First-principles data

Calculations on Y₂Co₂Al(112) (Immm, no. 71) with r²SCAN yield a surface energy σ of 1.33 J/m^2.
Calculations on the (111) surface of MgSeO4 (Cmcm) with r²SCAN+rVV10 yield a surface energy σ of 0.79 J/m^2.
Calculations on NbOsSi(111) (Pnma, no. 62) with r²SCAN yield a surface energy σ of 2.48 J/m^2.
Calculations on the (010) surface of Mg15SnTa8N24 (P1) with r²SCAN yield a surface energy σ of 0.94 J/m^2.
Calculations on Lu₂Pd₂Sn(210) (P4/mbm, no. 127) with r²SCAN yield a surface energy σ of 1.31 J/m^2.
Calculations on L12 ScPd₃(221) (Pm3̄m, no. 221) with r²SCAN yield a surface energy σ of 1.79 J/m^2.
With r²SCAN, we obtain for MgZrO₃(101̄4) (R3c, no. 161) a surface energy σ of 1.75 J/m^2.
With r²SCAN+rVV10, we obtain for CuAsTe(100) (Pnma, no. 62) a surface energy σ of 0.50 J/m^2.
With r²SCAN, we obtain for Pd₂Te(010) (Pnma, no. 62) a surface energy σ of 0.34 J/m^2.
With r²SCAN, we obtain for RbTl₃(IO₃)₆(001) (P1̄, no. 2) a surface energy σ of 0.19 J/m^2.
With r²SCAN+U, we obtain for monoclinic FeAsO₄(102̄) (P2₁/c, no. 14) a surface energy σ of 0.77 J/m^2.
Calculations on Zr₄TaAl₃(100) (I4/mcm, no. 140) with GGA-PBEsol yield a surface energy σ of 2.11 J/m^2.